In2Al6P5As3 (#156) | PET-OMAD-S (machine-learned potential) | elastic modulus C44: 29.64 GPa | Poisson's ratio νH in the Hill approximation: 0.293 | Vickers hardness predicted by an empirical model: 5.252 GPa | polycrystalline longitudinal sound velocity: 5.779 km s⁻¹ | transverse elastic wave velocity in the polycrystal: 3.129 km s⁻¹ | θD from the mean sound velocity: 368.1 K
Ca2LaInSi (#107), -1.5% isotropic strain within the (001) plane | v2-sregTM | density of states within about 0.2 eV of the Fermi energy: 0.977 states/eV per atom
Hf2ZrSnS8 (#1) | rev-vdW-DF2 | energy difference ΔE with respect to the P2 ordered configuration: -0.469 meV/atom
Cr2MoCo5 (#65) | SOGGA | density of states within about 0.2 eV of the Fermi energy: 1.208 states/eV per atom
Ta11Cr (#65), at 16 gigapascals | mBEEF | density of states within about 0.4 eV of the Fermi energy: 1.173 states/eV per atom
C16H24B2P2 (#2) | HISS (remark: doubtful) | direction-averaged hole mass mh (harmonic mean): 2.402 m_0
Mg2LiAlTe4 (#121) | r²SCAN | conduction-band effective mass: 0.41 m_0
BeCd3TeS3 (#38), same cell size and shape as BeHg3TeS3 | PBEsol0 | onset of the high-absorption region (α ≥ 10/μm): 3.948 eV | reflectance (589 nm): 17.23 % | index of refraction at 589 nm: 2.420 | optical extinction coefficient at a wavelength of 589 nm: 0.000 | index of refraction at 193 nm: 2.629 | optical extinction coefficient at a wavelength of 193 nm: 1.356